Computed values

monoclinic InPO (space group C2/m, No. 12) was studied in rev-vdW-DF2 (remark: doubtful), where its harmonic mean of the directional hole effective masses equals 0.562 m_0.
Within HSE06+D3(BJ), C26H18Se2 (space group P-1) (at 1 GPa) (remark: doubtful) is found to have a harmonic mean of the directional hole effective masses of 3.062 m_0.
LaZnPO (space group R-3m) was studied in r²SCAN, where its harmonic mean of the directional hole effective masses equals 0.422 m_0.
Within GGA-PBEsol, Ag2TaNbO6 (space group R3) is found to have a harmonic mean of the directional hole effective masses of 1.676 m_0.
rhombohedral strontium zincate (space group R-3m, No. 166) ((10-10) in-plane biaxial strain of -1%) was studied in vdW-DF2, where its harmonic mean of the directional hole effective masses equals 1.450 m_0, its ΔE vs. the undeformed cell equals 1.747 meV/atom and its mean biaxial stress (tension positive) equals -1.367 GPa.
triclinic WOBr2I2 (space group P1, No. 1) was studied in HSE (remark: doubtful), where its harmonic mean of the directional hole effective masses equals 0.581 m_0.
Within SOGGA11, monoclinic Sr2ZrSnO6 (space group C2/m, No. 12) (remark: doubtful) is found to have a harmonic mean of the directional hole effective masses of 2.144 m_0.
Mg2Cd2S3Se (space group R3m) was studied in GGA-PBEsol, where its harmonic mean of the directional hole effective masses equals 0.409 m_0.
Within GGA-PBEsol, rhombohedral ordered Na0.8Li0.2I (space group R-3m, No. 166) ((11-20) in-plane biaxial strain of -2%) is found to have a harmonic mean of the directional hole effective masses of 0.820 m_0, a ΔE vs. the undeformed cell of 2.695 meV/atom and a mean biaxial stress (tension positive) of -0.687 GPa.
monoclinic Pb5ZnSe6 (space group C2/m, No. 12) (uniaxially strained by +2% along [001]) was studied in r²SCAN (remark: doubtful), where its harmonic mean of the directional hole effective masses equals 0.324 m_0.
BeP2 (space group P21/c) (at 5 GPa) was studied in GGA-PBEsol, where its harmonic mean of the directional hole effective masses equals 0.391 m_0.
monoclinic Cs2HfCl4Br2 (space group C2/m, No. 12) was studied in r²SCAN (remark: doubtful), where its harmonic mean of the directional hole effective masses equals 2.859 m_0.
LiNbO3-type zinc metagermanate (under 3 GPa pressure) was studied in GGA-PBEsol, where its harmonic mean of the directional hole effective masses equals 2.452 m_0.
Within HSE06+D3, C5FeO5 (space group C2/c) (at 6 GPa) (remark: doubtful) is found to have a harmonic mean of the directional hole effective masses of 4.848 m_0.
Within WC, tetragonal CsK2AsO4 (space group I-42m, No. 121) (remark: doubtful) is found to have a harmonic mean of the directional hole effective masses of 3.725 m_0.
Within GGA-PBEsol, rhombohedral Mg2YPO6 (space group R3, No. 146) is found to have a harmonic mean of the directional hole effective masses of 4.738 m_0.
Within GGA-PBEsol, Cd6S5Se (space group R3m) (at 1 GPa) is found to have a harmonic mean of the directional hole effective masses of 0.324 m_0.
monoclinic K2CdCl4 (space group C2/m, No. 12) was studied in LMBJ (remark: doubtful), where its harmonic mean of the directional hole effective masses equals 1.808 m_0.
rhombohedral Sn2BiNbO6 (space group R3, No. 146) (+4.5% strain along [11-20], no Poisson relaxation) was studied in DFT-LDA, where its harmonic mean of the directional hole effective masses equals 0.655 m_0.
Within GGA-PBEsol, orthorhombic ordered CdS0.25Se0.75 (space group Amm2, No. 38) is found to have a harmonic mean of the directional hole effective masses of 0.160 m_0.
cubic KBaHgSb (space group P-43m, No. 215) was studied in TASK, where its harmonic mean of the directional hole effective masses equals 0.387 m_0.
Within r²SCAN, orthorhombic CsY2F7 (space group Cmmm, No. 65) is found to have a harmonic mean of the directional hole effective masses of 2.894 m_0.
Within r2SCAN+D3(BJ), AsS2 (space group C2/m) (-1% uniaxial strain along [010]) is found to have a harmonic mean of the directional hole effective masses of 0.409 m_0, a ΔE vs. the undeformed cell of 0.634 meV/atom and an axial stress under uniaxial loading (tensile positive) of -0.832 GPa.
Within r²SCAN, trigonal ordered LiTaSe0.5Te1.5 (space group P3m1, No. 156) (under 4 GPa pressure) is found to have a harmonic mean of the directional hole effective masses of 0.689 m_0.
Within GGA-PBEsol, cubic Sr2BiTaO6 (space group Fm-3m, No. 225) is found to have a harmonic mean of the directional hole effective masses of 0.345 m_0.
tetragonal Tl2MnSiSe4 (space group I-42m, No. 121) was studied in HSE, where its harmonic mean of the directional hole effective masses equals 0.641 m_0 and its highest spin magnetic moment among all atomic sites equals 4.560 Bohr magnetons.
tetragonal KPb2F5 (space group I4/mmm, No. 139) was studied in r2SCAN+rVV10, where its harmonic mean of the directional hole effective masses equals 1.444 m_0, its G_Hill equals 21.89 GPa, its modulus of elasticity (Hill average) equals 54.88 GPa, its C11 equals 108.4 GPa and its C12 equals 28.16 GPa.
tetragonal ordered Mg0.5Zn0.5PbS2 (space group I-4, No. 82) (under 4 GPa pressure) was studied in GGA-PBEsol, where its harmonic mean of the directional hole effective masses equals 1.219 m_0.
tetragonal AgAlSiTe4 (space group I-4, No. 82) (uniaxially strained by +0.8% along [001]) was studied in SCAN+rVV10, where its harmonic mean of the directional hole effective masses equals 0.290 m_0, its ΔE vs. the undeformed cell equals 0.182 meV/atom and its axial stress under uniaxial loading (tensile positive) equals 0.257 GPa.
triclinic C4H5N3O5 (space group P-1, No. 2) was studied in r²SCAN (remark: doubtful), where its harmonic mean of the directional hole effective masses equals 3.467 m_0.
tetragonal HfSi5N8 (space group I-4, No. 82) was studied in GFN1-xTB (tight binding) (remark: doubtful), where its harmonic mean of the directional hole effective masses equals 3.468 m_0.
monoclinic Ge6H14O5 (space group C2, No. 5) (under 3 GPa pressure) was studied in HLE16 (remark: doubtful), where its harmonic mean of the directional hole effective masses equals 2.423 m_0.